r2SCAN+rVV10 run on methylated amorphous SiO2 (a model of SiOCH), with 2.8 Si-CH3 and 1.4 OH per nm², reaction MoF6 → MoF5* + F* (opening one of the surface's Si-O bonds), 1.45 nm² cell (remark: one patch of a glass that a learned potential made; the slab may have a lower form) finished: Bader charge of the reacting O atom at the transition state = -1.56 e, Bader charge of the reacting Si atom at the transition state = 3.35 e, Bader charge of the reacting Mo atom at the transition state = 3.18 e, Bader charge of the reacting F atom at the transition state = -0.71 e